Simulation summary

crystal, space group, functional, remark, result, lab value
ThSr₆O₈, Fm-3m, r2SCAN, -, formation energy per atom -3.15 eV/atom, -
LiSbO₃, C2/m, HSE06, -, theoretical minimum direct band gap 4.97 eV; mass density 5.05 g cm⁻³, -
RbCrTe2, P-3m1, r²SCAN+rVV10, the magnetic order is undecided, net spin moment 0.00 μ_B/atom, -
AlPO4, P-1, r²SCAN+rVV10, -, formation energy per atom -2.86 eV/atom, "AlPO4 (phase not stated): formation enthalpy -1733.8 kJ/mol (single crystal, 298 K)"
ScY₂B₄N, R-3m, PBE, -, mass density 4.87 g cm⁻³; energy above the convex hull of competing phases 56 meV atom⁻¹; cohesive energy 6.25 eV/atom; density of states at the Fermi energy 0.26 per eV per atom, -
Rh3Hg4Tl2, I4/mcm, r2SCAN, -, mass density 13.11 g cm⁻³; energy above the convex hull of competing phases 4 meV atom⁻¹; cohesive energy 2.53 eV/atom; density of states at the Fermi energy 0.39 per eV per atom, -
CuCaN, I4/mmm, PBE, -, net spin moment 0.00 μ_B/atom, -
InNa₃O₃, C2/m, PBE, -, formation energy per atom -1.35 eV/atom, -
ScMoO₄H₂, Fdd2, r²SCAN+U, -, site magnetic moment (max.) 1.75 μB; Js 0.00 T; energy of the lowest non-ferromagnetic order relative to the ferromagnetic state -4 meV per magnetic atom, -
AlNi₄Mn₃, Im-3m, r2SCAN, -, formation energy per atom -0.37 eV/atom, -
Al₂BaTe₄, I422, HSEsol, -, net spin moment 0.00 μ_B/atom, -
WCrF₆, R-3, r²SCAN+rVV10, -, mass density 5.93 g cm⁻³; cohesive energy 4.87 eV/atom, -